DFT results

formula; symmetry; theory; shear modulus of elasticity [GPa]; tensile modulus [GPa]
Sr5GdYAl(BO3)6; P1; DFT-r2SCAN; 48; 117
K2CdO2; C2/c, monoclinic; DFT-r2SCAN; 16; 44
Zr2MoBN2; Cmcm; DFT-r2SCAN; 178; 441
Cs2NiSb2; Cmcm; DFT-r2SCAN; 8; 21
Be7HgPo6Te2; C2, monoclinic; DFT-r2SCAN; 31; 77
stannite Cu2CdSiTe4; I-42m; r2SCAN+rVV10; 24; 62
RbTbS2; R-3m, rhombohedral; DFT-r2SCAN; 29; 72
MgV10Cu7; C2/m, monoclinic; DFT-r2SCAN; 56; 147